Compound, Symmetry, Theory, Result
NiPd2Pt, C2/m, r²SCAN, states at the Fermi level per eV per atom of its element (Ni 3d) 0.62; states at the Fermi level per eV per atom of its element (Pd 4d) 0.83; states at the Fermi level per eV per atom of its element (Pt 5d) 0.89
CeReH9, "P63/mmc, No. 194", r²SCAN, states at the Fermi level per eV per atom of its element (Ce 5d) 0.39; states at the Fermi level per eV per atom of its element (Ce 4f) 1.10; states at the Fermi level per eV per atom of its element (Re 5d) 0.57; states at the Fermi level per eV per atom of its element (H 1s) 0.015
TlRhUSe3, "Cmcm, No. 63", r2SCAN+rVV10, states at the Fermi level per eV per atom of its element (Tl 6s) 0.013; states at the Fermi level per eV per atom of its element (Tl 6p) 0.020; states at the Fermi level per eV per atom of its element (Rh 4d) 0.60; states at the Fermi level per eV per atom of its element (U 6d) 0.084; states at the Fermi level per eV per atom of its element (U 5f) 1.07; states at the Fermi level per eV per atom of its element (Se 4p) 0.090
ZrPt, Cmcm, r²SCAN, states at the Fermi level per eV per atom of its element (Zr 4d) 0.47; states at the Fermi level per eV per atom of its element (Pt 5d) 0.094
Zr6Co2Rh, Immm, r²SCAN, states at the Fermi level per eV per atom of its element (Zr 4d) 0.77; states at the Fermi level per eV per atom of its element (Co 3d) 0.43; states at the Fermi level per eV per atom of its element (Rh 4d) 0.33
La3Ag4Au2, "C2/m, No. 12", r²SCAN, states at the Fermi level per eV per atom of its element (La 5d) 1.38; states at the Fermi level per eV per atom of its element (La 4f) 0.17; states at the Fermi level per eV per atom of its element (Ag 4d) 0.040; states at the Fermi level per eV per atom of its element (Au 5d) 0.065
Zr2RhGe2, "P4/mbm, No. 127", r²SCAN, states at the Fermi level per eV per atom of its element (Zr 4d) 0.75; states at the Fermi level per eV per atom of its element (Rh 4d) 0.64; states at the Fermi level per eV per atom of its element (Ge 4s) 0.019; states at the Fermi level per eV per atom of its element (Ge 4p) 0.10
NdRu2B2, "Fddd, No. 70", r²SCAN, states at the Fermi level per eV per atom of its element (Nd 5d) 0.27; states at the Fermi level per eV per atom of its element (Ru 4d) 0.56; states at the Fermi level per eV per atom of its element (B 2p) 0.17
HfPdSi, "P21/m, No. 11", r²SCAN, states at the Fermi level per eV per atom of its element (Hf 5d) 0.43; states at the Fermi level per eV per atom of its element (Pd 4d) 0.13; states at the Fermi level per eV per atom of its element (Si 3p) 0.10
Hf2NbGa, "P4/mmm, No. 123", r²SCAN, states at the Fermi level per eV per atom of its element (Hf 5d) 0.85; states at the Fermi level per eV per atom of its element (Nb 4d) 1.32; states at the Fermi level per eV per atom of its element (Ga 4s) 0.018; states at the Fermi level per eV per atom of its element (Ga 4p) 0.46
CaCu9Cd2, P4/mbm, r²SCAN, states at the Fermi level per eV per atom of its element (Ca 3d) 0.40; states at the Fermi level per eV per atom of its element (Cu 3d) 0.10; states at the Fermi level per eV per atom of its element (Cd 4d) 0.009
PtGaSi, "P4/nmm, No. 129", r²SCAN, states at the Fermi level per eV per atom of its element (Pt 5d) 0.16; states at the Fermi level per eV per atom of its element (Ga 4s) 0.072; states at the Fermi level per eV per atom of its element (Ga 4p) 0.31; states at the Fermi level per eV per atom of its element (Si 3p) 0.28
YIrSn, "P-62m, No. 189", r²SCAN, states at the Fermi level per eV per atom of its element (Y 4d) 0.67; states at the Fermi level per eV per atom of its element (Ir 5d) 0.53; states at the Fermi level per eV per atom of its element (Sn 5s) 0.019; states at the Fermi level per eV per atom of its element (Sn 5p) 0.60
Ti3TaIn2, P-3m1, r²SCAN, states at the Fermi level per eV per atom of its element (Ti 3d) 1.04; states at the Fermi level per eV per atom of its element (Ta 5d) 0.67; states at the Fermi level per eV per atom of its element (In 5s) 0.006; states at the Fermi level per eV per atom of its element (In 5p) 0.12
La3O2N, "Fddd, No. 70", r²SCAN, states at the Fermi level per eV per atom of its element (La 5d) 0.50; states at the Fermi level per eV per atom of its element (La 4f) 0.11; states at the Fermi level per eV per atom of its element (O 2p) 0.038; states at the Fermi level per eV per atom of its element (N 2p) 0.051
Ba3MgSn3, "C2/m, No. 12", r²SCAN, states at the Fermi level per eV per atom of its element (Ba 5d) 0.19; states at the Fermi level per eV per atom of its element (Sn 5s) 0.013; states at the Fermi level per eV per atom of its element (Sn 5p) 0.11